First-principles data

Calculations on fluorinated anatase TiO2(101), with 5.2 terminal F and 5.2 bridging F per nm², after replacing 1.7 O per nm² by 2 F each (1.16 nm² cell) with r2SCAN+rVV10 (remark: a rebuilt layer, which a real surface needn't reach; from a provisional projection) yield a mean ICOHP of the intact back bonds to F before the modification (lifted surface Ti bonded to 2 F of the added atoms) of -3.18 eV and a mean ICOHP of the intact back bonds to F after the modification (lifted surface Ti bonded to 2 F of the added atoms) of -2.57 eV.